With rSCAN, we obtain for stishovite (SiO2) (P42/mnm) (remark: doubtful: it includes the strain energy of another functional's geometry) a relative energy vs. the P41212 polymorph of 114.6 meV atom⁻¹.